Calculated properties

According to r2SCAN+rVV10, an isolated S atom on a free-standing pristine graphene sheet (at the transition state for passing through) (remark: bonds of the sheet break open) has a distance from the centre plane of the sheet of 0.14 angstrom, a Bader charge on S of 0.70 e, a magnetic moment in the PAW sphere of S of 0.00 Bohr magnetons, a distance from the guest S to the nearest C atom in the sheet of 1.73 angstrom, a largest shift in position of a sheet atom of 1.70 angstrom and a ΔE_def of the membrane of 13.69 eV. According to r2SCAN+rVV10, one F atom on free-standing pristine graphene (where it lands) has a distance from the centre plane of the sheet of 1.76 angstrom, a Bader charge on F of -0.58 e, a magnetic moment in the PAW sphere of F of 0.07 Bohr magnetons, a distance from the guest F to the nearest C atom in the sheet of 1.53 angstrom and a largest shift in position of a sheet atom of 0.47 angstrom. According to r2SCAN+rVV10, single Cd atom on suspended h-BN monolayer with a tetravacancy centred on one N whose 6 edge atoms are substituted by O (where it lands) (remark: this method missed its lab check) has an absolute out-of-plane displacement from the sheet mid-plane of 2.24 angstrom. According to r2SCAN+rVV10, free-standing defect-free H-phase WSe2 monolayer with one Ta adatom, at 6% biaxial tensile strain (where it lands) (remark: this method missed its lab check) has an absolute out-of-plane displacement from the sheet mid-plane of 3.04 angstrom. At the r2SCAN+rVV10 level, one Ar atom on free-standing graphene with a Stone-Wales defect (in its physisorption well) shows a distance from the centre plane of the sheet of 3.10 angstrom, a lateral separation from the defect centre of 1.82 angstrom, a Bader charge on Ar of 0.00 e, a distance from the guest Ar to the nearest C atom in the sheet of 3.52 angstrom, a largest shift in position of a sheet atom of 0.03 angstrom and a total magnetic moment of 0.00 Bohr magnetons. According to r2SCAN+rVV10, single Sc atom on freestanding 1H-MoSe2 monolayer with an Se divacancy formed by removing the top and bottom Se atoms of one column (where it lands) (remark: this method missed its lab check) has an absolute out-of-plane displacement from the sheet mid-plane of 2.08 angstrom. At the r2SCAN+rVV10 level, isolated Cd atom on a suspended pristine GaSe monolayer (at the transition state for passing through) shows an absolute out-of-plane displacement from the sheet mid-plane of 3.70 angstrom, a Bader charge of Cd of 0.67 e, a site-projected moment of Cd (Hirshfeld scheme) of 0.00 Bohr magnetons, a net spin moment of 0.0 Bohr magnetons, a shortest Cd-Se distance of 2.47 angstrom and an energy penalty for distorting the sheet of 3.72 eV. According to r2SCAN+rVV10, one Br atom on free-standing monolayer 1H-WS2 with two S vacancies, one in each face and as close as they can be (at the transition state for passing through) (remark: bonds of the sheet break open; new bonds form within the sheet; an electronic state is unsure) has a distance from the centre plane of the sheet of 0.02 angstrom, a Bader charge on Br of -0.50 e, a magnetic moment in the PAW sphere of Br of 0.03 Bohr magnetons, a distance from the guest Br to the nearest W atom in the sheet of 2.39 angstrom, a largest shift in position of a sheet atom of 1.43 angstrom and a ΔE_def of the membrane of 6.54 eV. According to r2SCAN+rVV10, one Hf atom on free-standing monolayer 1H-MoTe2 with two Te vacancies, one in each face and as close as they can be (where it lands) (remark: this method missed its lab check) has an absolute out-of-plane displacement from the sheet mid-plane of 1.88 angstrom.